With r²SCAN+rVV10, we obtain for Ba4AsTe2Br [R-3m] a volume of 41.2 Å³/atom.
With DFT-PBEsol, we obtain for Cs2Mg2RhSb3O12 [P-4] a volume of 16.1 Å³/atom.